DFT results

Within r2SCAN+rVV10, C in place of N at the 180° domain wall on (10-10) in wurtzite AlN (the zigzag inversion boundary IDB*, at +4% biaxial strain across the polar axis, charge -1, one defect per 94 Å² of wall) is found to have a shortest bond of C (at its best place at the wall) of 1.93 Å, a Bader charge of C (at its best place at the wall) of -3.11 e, a shortest bond of C (in its preferred domain) of 1.93 Å and a Bader charge of C (in its preferred domain) of -3.09 e.